DFT results

Al$_8$N$_3$As$_4$Sb (No. 156), lattice fixed to that of Ga$_8$N$_3$As$_4$Sb | r²SCAN (remark: doubtful: the result may have an error that comes from the set-up or the analysis) | first-shell ⟨d⟩ at the Al site 2.278 Å
Ag$_2$CuAsS$_4$ (No. 5) | HSE | calculated VBM–CBM gap 1.40 eV
HfTiCu (No. 129) | DFT-LDA | calculated VBM–CBM gap 0.00 eV
Zr$_6$In$_2$N (No. 123), +0.5% strain applied along the [110] axis | WC | density of electronic states g(E) within roughly 0.2 eV on either side of the Fermi level 1.019 states/eV per atom
Ru$_6$HfGe$_4$ (No. 187) | PET-OMat-S (machine-learned potential) | isotropic shear modulus μ (Hill approximation) 67.65 GPa | isotropic Young's modulus in the Voigt–Reuss–Hill (VRH) scheme 182.8 GPa | C11 285.2 GPa | C12 167.2 GPa | C13 169.1 GPa | C33 264.5 GPa
SrCa2Ni9 (R-3m) | GGA-PBEsol | a 4.974 Å | cell parameter along the c axis 23.87 Å | crystal density 6.778 g/cm^3 | avg. NN distance r$_{NN}$ 2.526 Å
Mg2GeSn3O6 (Cm) | r²SCAN | formation energy per atom -1.72 eV/atom
Cs$_2$InSb (No. 11), uniaxially strained by +1% along [010], zero transverse strain | r²SCAN | direction-averaged hole mass m$_h$ (harmonic mean) 1.300 m_e | strain energy 0.465 meV/atom | uniaxial tensile stress (negative in compression) 0.297 GPa
Ta$_2$Ti$_2$BiSb (No. 107) | r²SCAN | atomic volume 20.9 Å³/atom
Hf$_4$N$_2$O$_5$ (No. 108) | HSE | lowest ω$_{opt}$(Γ) (< 0 if imaginary) 101.5 cm-1
ScAg$_5$As (No. 123) | SCAN+rVV10 | density of electronic states g(E) within roughly 0.2 eV on either side of the Fermi level 0.485 states/eV per atom
Hf$_7$Ga$_2$O$_6$ (No. 12) | DFT-LDA | density of electronic states g(E) within roughly 0.4 eV on either side of the Fermi level 0.291 states/eV per atom